DFT-PBEsol run on ScInO3 (R3c, No. 161) finished: enthalpy of mixing ΔH_mix from the R-3c end members In2O3 and Sc2O3 = 22.84 meV per atom